LaScO3(100) with a La(111) overlayer; r2SCAN+rVV10 (remark: this method failed a lab check: a work of adhesion's change between two substrates); work of separation: 1.50 J/m²; adhesion work (no more than twice the surface energy of the metal): 1.50 J/m²; contact angle θ: 41 °
PtSe2 on SnSe2; r2SCAN+rVV10 with HSE06 band edges (remark: this method failed a lab check: barrier for holes); VBO (SnSe2 − PtSe2): -0.678 eV
WSe2(0001)/ZrSe2(0001) junction; r2SCAN+rVV10; work of separation: 0.29 J/m²; minimum interfacial distance: 3.54 angstrom; dipole potential step across the interface: -0.27 eV
P63/mmc Ti2AlC(0001) on P63/mmc WSe2(0001); r2SCAN+rVV10 (remark: this method failed a lab check: work of separation); work of separation: 1.59 J/m²
BAs(110)/As2Se3(010) junction; r2SCAN+rVV10; work of separation: 0.30 J/m²; minimum interfacial distance: 2.11 angstrom; dipole potential step across the interface: 0.63 eV
interface between PdIn and InP(110); r2SCAN with HSE06 band edges (remark: this method failed a lab check: a barrier's change between two contacts on one III–V crystal; this method failed a lab check: a barrier's change between two nitrides or other such compounds on Si or Ge); Schottky barrier to the conduction band: 0.42 eV; Schottky barrier to the valence band: 0.92 eV
amorphous BInO3 on 4H-SiC; dielectric-dependent PBE0 (remark: a learned potential made the glass); calculated dielectric film band gap (Eg): 4.887 eV
interface between Y and InP(100); r2SCAN with HSE06 band edges (remark: this method failed a lab check: a barrier's change between two contacts on one III–V crystal; this method failed a lab check: a barrier's change between two nitrides or other such compounds on Si or Ge); Schottky barrier to the conduction band: -0.06 eV; Schottky barrier to the valence band: 1.40 eV
interface between TiIr and diamond(110); r2SCAN with HSE06 band edges (remark: this method failed its lab check); Schottky barrier to the conduction band: 4.51 eV; Schottky barrier to the valence band: 0.78 eV
CaO2H2(0001)/BaNiF6(11-20) junction; r2SCAN+rVV10; work of separation: 0.37 J/m²; minimum interfacial distance: 1.72 angstrom; dipole potential step across the interface: -2.08 eV
cubic ZrO2(110) (distorted by relaxation)/RuAl(110) junction; r2SCAN+rVV10 (remark: it rests on a soft mode; this method missed its lab check); static relative permittivity of the film normal to the interface: 31.2
interface between PtSn and AlP(110); DFT (r2SCAN); areal energy density of the interface: 0.64 J/m²
interface between Ru and Ga2AsP(110); DFT (r2SCAN); areal energy density of the interface: 1.34 J/m²
InGaAs2(100) [zincblende (110)] on a RbTbSe2(10-14) substrate; r2SCAN+rVV10 with HSE06 band edges (remark: 4f levels left out); VBO (InGaAs2 − RbTbSe2): 0.79 eV; CBO (InGaAs2 − RbTbSe2): -1.19 eV
F-43m ZnTe(110) on I-42d CuInTe2(110); r2SCAN+rVV10 with HSE06 band edges; VBO (ZnTe − CuInTe2): -0.37 eV
interface between MgEr and GaN(10-10); r2SCAN with HSE06 band edges (remark: this method failed its lab check; 4f levels left out); Schottky barrier to the conduction band: 1.12 eV; Schottky barrier to the valence band: 2.03 eV
Fm-3m LaS(100) on P-4m2 AlInAs2(001) [zincblende (100)]; r2SCAN+rVV10 (remark: this method failed a lab check: work of separation); work of separation: 1.43 J/m²
anatase-structured TiO2(101) with an Al(111) overlayer; r2SCAN+rVV10 with HSE06 band edges; Schottky barrier to the conduction band: 0.06 eV
interface between Ca2N and β-Ga2O3(-201); DFT (r2SCAN); areal energy density of the interface: -4.99 J/m²
In0.1875Ga0.8125As0.9375P0.0625/In0.9375Al0.0625As on InP(001); HSE06+SOC; CBO (In0.9375Al0.0625As − In0.1875Ga0.8125As0.9375P0.0625): -0.219 eV; VBO (In0.1875Ga0.8125As0.9375P0.0625 − In0.9375Al0.0625As): 0.008 eV; calculated energy gap of In0.1875Ga0.8125As0.9375P0.0625: 0.676 eV; calculated energy gap of In0.9375Al0.0625As: 0.465 eV
V5Si3 on Si(110), with segregated Te; DFT (r2SCAN); areal energy density of the interface: 1.69 J/m²
Si0.09375Ge0.90625/MgS0.5Se0.5 interface, strained to Ge (110); HSE06+SOC (remark: this method failed a lab check: barrier for electrons); CBO (MgS0.5Se0.5 − Si0.09375Ge0.90625): 0.401 eV
CuI (space group F-43m, #216); dielectric-dependent hybrid r2SCAN; calculated Eg (with SOC): 2.96 eV; vs experimental value: CuI (γ, zincblende, F-43m): band gap 3.12 eV (direct)
GdVO4(100)/hexagonal MoTe2(0001) junction; r2SCAN+rVV10; work of separation: 0.38 J/m²; minimum interfacial distance: 3.11 angstrom; dipole potential step across the interface: 0.11 eV
a-Ba0.5Si0.5O0.91N0.39/GaN gate stack; r2SCAN with hybrid band edges (remark: a learned potential made the glass); VBO (GaN − Ba0.5Si0.5O0.91N0.39): -0.104 eV
crystalline AgW/a-Al2O3, interfacial oxygen 4.5 nm⁻²; DFT (r2SCAN) (remark: a learned potential made the glass; this method failed its lab check); eWF: 4.610 eV
ZrB2(10-11)/AlInP2(112) [zincblende (110)] junction; r2SCAN+rVV10; minimum interfacial distance: 1.96 angstrom; dipole potential step across the interface: -0.31 eV
interface between Au and AlSb(110); r2SCAN with HSE06 band edges (remark: this method failed a lab check: a barrier's change between two contacts on one III–V crystal; this method failed a lab check: a barrier's change between two nitrides or other such compounds on Si or Ge); Schottky barrier to the conduction band: 1.04 eV; Schottky barrier to the valence band: 0.53 eV; vs experimental value: Au on AlSb: Schottky barrier for electrons 1.03 eV (300 K, n-type, chemically etched surface, I-V), Schottky barrier for holes 0.53 eV ((110) face, 300 K, p-type, atomically clean surface, C-V)
1L-HfNI/1L-PtSe2; HSE06 with r2SCAN's spin-orbit shift; calculated energy gap of PtSe2: 1.741 eV; calculated energy gap of HfNI: 1.367 eV
AlPO4(10−12) with a CuZn(110) overlayer; r2SCAN+rVV10; vertical distance across the interface: 2.20 angstrom
GdNbO4(110) on a LiRhO2(0001) substrate; r2SCAN+rVV10 with HSE06 band edges (remark: 4f levels left out); VBO (GdNbO4 − LiRhO2): -1.79 eV; CBO (GdNbO4 − LiRhO2): 0.01 eV
TaO2(101)/KMnF3(111) junction; r2SCAN+rVV10; minimum interfacial distance: 2.04 angstrom; dipole potential step across the interface: -0.12 eV